First-principles data

| Formula | Space group | System | Theory | Result |
|---|---|---|---|---|
| Si11C | P3m1 | B substituting for C, 1 in 4 | GFN1-xTB (tight binding) | density of states within about 0.4 eV of the Fermi level 0.131 states/eV per atom |
| monoclinic Co-Pt-Ni compound Co2Pt3Ni4(001) | No. 12 | 11.1 Å thin film | HSE | density of states within about 0.2 eV of the Fermi level 0.227 states/eV per atom; spin polarisation near the Fermi level -10.01 % |